Task: estimate the hybrid DFT (HSE06) result for a vacancy on the Si site with added H near the Si₂N₂O/Si(001) interface (3.5 Å into the Si from interface 1) (remark: one site in one model; shallow levels aren't counted; a broken-symmetry spin state).
Answer: charge state of lowest formation energy with EF at the silicon valence band edge 1 e and equilibrium defect charge for the Fermi level at EC of Si -2 e

Q: What does HISS give for a Si DB (three Si back bonds) with the DB atom replaced by B near the Al₂O₃/Si(001) interface (0.9 Å into the Si from interface 1, the upper (001) face of Si against Al2O3) (remark: one site in one model; shallow levels aren't counted)?
A: The charge state of lowest formation energy with EF at the silicon valence band edge is 0.00 e and the equilibrium defect charge for the Fermi level at EC of Si is -1 e.

Task: estimate the HISS result for a near-interface Si vacancy in Si₄O₅N₂/Si(001) (1.0 Å into the Si from interface 1, at a site bonded to 1 O + 3 Si) (remark: one site in one model; shallow levels aren't counted).
Answer: charge state of lowest formation energy with EF at the silicon valence band edge 1 e and equilibrium defect charge for the Fermi level at EC of Si 0.00 e

Task: estimate the HISS result for interstitial O near the interface of SiO2 on Si(111) (6.2 Å into the amorphous SiO2 from interface 1, bonded to 2 Si at charge 0, bonded to 2 Si at charge -2) (remark: one site in one model; shallow levels aren't counted; includes a wider rearrangement of the stack; the defect moves or rebonds away from this site; its depth differs with its charge).
Answer: charge state of lowest formation energy with EF at the silicon valence band edge 0.00 e and equilibrium defect charge for the Fermi level at EC of Si -2 e

Q: What does TASK give for a Si vacancy with added 3 H near the interface of HfSiO4 on Si(001) (3.1 Å into the Si from interface 1, the upper (001) face of Si against HfSiO4) (remark: one site in one model; shallow levels aren't counted)?
A: The charge state of lowest formation energy with EF at the silicon valence band edge is 1 e and the equilibrium defect charge for the Fermi level at EC of Si is -1 e.